DFT results

At the r2SCAN+rVV10 level, Tl5Cu14Se10 (space group C2/m) shows a shear modulus of 18 GPa and a Young's modulus of 49 GPa.